Simulation summary

When Sr2Cu2In (C2/c) is calculated with r²SCAN, the formation energy is -0.21 eV/atom. When tetragonal Co3 Sc4 Zn1 (P4/mmm, tetragonal) is calculated with r²SCAN, the formation energy is -0.34 eV/atom. When monoclinic As2 Sb1 Sn1 (Cm, monoclinic) is calculated with r2SCAN+rVV10, the formation energy is -0.02 eV/atom. We ran r²SCAN on orthorhombic Al2 Y5 (Ibam, orthorhombic) and found that its formation energy is -0.22 eV/atom. We ran r2SCAN+rVV10 on monoclinic Br4 Cs1 In2 (C2, monoclinic) and found that its formation energy is -1.16 eV/atom. We ran r²SCAN on orthorhombic B4 Cr1 Gd1 (Pbam, orthorhombic) and found that its formation energy is -0.65 eV/atom. We ran r²SCAN on trigonal ordered ScMg₀.₅Zn₁.₅ (P3̄m1, trigonal) and found that its formation energy is -0.35 eV/atom. When monoclinic Fe1 Mn1 Sb6 (C2/m, monoclinic) is calculated with r2SCAN+rVV10, the formation energy is -0.02 eV/atom.